Simulation summary

crystal & case & theory & remark & BE(Rh 3d5/2) relative to the Fermi edge with single-line experimental calibration [eV] & Rh 3d5/2 chemical shift referenced to the substrate's own Rh 3d5/2 line [eV] \\
\hline
uncovered (111) face of rhodium & surface Rh atom (bonded to H and 9 Rh; level with the adsorbate-free surface's top heavy atom) beside the adsorbed product of the step SiH2Cl* → SiH2* + Cl* (earlier: SiH2Cl2 dissociates at its bond to Cl), surface concentration Γ = 1.01 nm⁻² & PBEsol ΔSCF on r2SCAN+rVV10 geometries & its lab check passed, but had no case like this; the product may have lower forms & 306.65 & -0.57 \\